Calculated properties

amorphous indium gallium zinc oxide with an atomic ratio of In:Ga:Zn = 1:4:1, Ga atom (bonded to 4 O at 1.85 to 1.87 Å), defect-free, quenched sample 5
functional: r2SCAN with semicore states
remark: such values missed their lab check; a learned potential made the glass
⁷¹Ga quadrupolar coupling constant C_Q: 24.2 MHz

ionizing electron–Mn(CO)4 collision in the gas phase that yields the Mn(CO)3 cation, a neutral CO fragment and 2 free electrons
functional: CCSD(T)//ωB97X-D3(BJ)
remark: not checked against measurements; a large triples correction; a ground state's spin is unsure
thermochemical threshold at 0 K: 8.02 eV

adsorbate-free hexagonal-phase La2O3(0001), ordered monolayer of the thiol C4H10S (R-SH → RS* + H*, R = butyl, H* on a surface anion), 3.74 molecules per nm², 2 per cell
functional: rev-vdW-DF2
remark: this kind of calculation missed its lab check; such tilts were far too large; includes a rearrangement of the surface
mean chain tilt from the substrate normal: 55 deg

clean monoclinic HfO2(001), ordered monolayer of the carboxylic acid C13H10O2 (R-COOH → RCOO* + H*, R = biphenyl-4-yl, H* on a surface anion)
functional: r2SCAN+rVV10 on rev-vdW-DF2 geometries
remark: not checked against measurements; the surface may rebuild to a lower form; a small difference, which magnifies errors; at one density or more, includes a rearrangement of the surface
differential reaction energy per molecule from 2.53 to 3.79 molecules/nm² (negative = favorable): -3.1 eV

Ge-Si bond breaking by HF(aq) in SiGe modeled as a Ge(SiH3)(OH)2-SiH3 cluster, 2 further explicit waters, etchant at 1 mol/L, direct path with no adduct
functional: B3LYP-D4/C-PCM
remark: this method missed its lab check; ωB97M-V's barriers for Ge and SiGe are far above those from measured etch rates
increase in Gibbs energy at 25 °C across the pair of points setting the barrier in ωB97M-V: 173.8 kJ mol⁻¹

Ti2AlC in P63/mmc, Ca diffusion via vacancies, on Al's site, paired with a vacancy of Al
functional: DFT (r2SCAN)
remark: not checked against measurements; a structure wasn't relaxed in its final electronic state; activation energies built on it missed their lab check
in-plane migration barrier, (001) plane: 0.86 eV
maximum saddle-point energy of the dopant-moving jumps, with the lowest dopant–vacancy pair as zero: 0.40 eV

zinc-blende gallium arsenide in F-43m, complex of a Ga vacancy defect and a B atom occupying a Ga lattice site, charge 0, spin 3/2, about Cs symmetry, nucleus: B with 4 As at 2.13 to 2.16 Å, part of the defect, 2.13 Å from the atom with the most spin
functional: r2SCAN on HSE06 geometries
remark: the ground state is unsure; in a test radical the isotropic part was over 25% off the all-electron value
isotropic hyperfine parameter a for ¹¹B: -1.34 MHz
¹¹B anisotropic hyperfine constant b (A∥ = a + 2b): 0.53 MHz

freestanding ZrO2 membrane with (-111) faces and 6 cation layers, derived from the monoclinic P21/c polymorph, bare, doped with 1 Be for Zr and 1 O vacancy per 44 Å² cell, dopants in the outermost cation layer
functional: r2SCAN+rVV10
remark: not checked against measurements
avg. effective CN of Be: 3.0
average nearest-neighbor bond length of Be: 1.575 Å
mean QTAIM charge of Be: 1.73 e
minimum Be–oxygen vacancy separation: 2.60 Å
avg. bond-vector change (far from dopants): 0.01 Å